PET-OMat-S (machine-learned potential) run on Hf2FeN (P63/mmc) (remark: without LO-TO splitting) finished: top zone-centre optical mode = 459 cm⁻¹
DFT-PBEsol run on Y3Ru2Al (P4/mmm) (remark: without LO-TO splitting) finished: top zone-centre optical mode = 244 cm⁻¹
PET-OMat-S (machine-learned potential) run on Ti3Fe3CN5 (P3m1) (remark: without LO-TO splitting) finished: top zone-centre optical mode = 711 cm⁻¹
PET-OMat-S (machine-learned potential) run on RbFeF6 (R-3m) (remark: without LO-TO splitting) finished: top zone-centre optical mode = 601 cm⁻¹
MACE-MPA-0 (machine-learned potential) run on RbIrSbO6 (P312) (remark: without LO-TO splitting) finished: top zone-centre optical mode = 617 cm⁻¹
DFT-r2SCAN run on K2LaNb5O15 (P4/mbm), biaxially strained by -1.2% in the (001) plane (remark: without LO-TO splitting) finished: top zone-centre optical mode = 949 cm⁻¹
DFT (LDA) run on cesium hexafluoroosmate(V) (R-3m) (remark: without LO-TO splitting) finished: top zone-centre optical mode = 690 cm⁻¹
DFT-r2SCAN run on HfCu2Zn (P4/mmm) (remark: without LO-TO splitting) finished: top zone-centre optical mode = 191 cm⁻¹